## Cs4PbSBr4 (Pmm2)
r2SCAN+rVV10 results
net magnetization: 0.00 μB/atom

## FeNiGe (P63/mmc)
r²SCAN results
net magnetization: 0.00 μB/atom

## Co3Ni2Pt (C2/m, No. 12)
r²SCAN results
net magnetization: 1.24 μB/atom

## Na2La2Ti3O10 (I4/mmm, No. 139)
GGA-PBE results
net magnetization: 0.00 μB/atom

## ScB (Pm-3m)
r²SCAN results
net magnetization: 0.00 μB/atom

## defect chalcopyrite MgGa2Se4
r2SCAN+rVV10 results
net magnetization: 0.00 μB/atom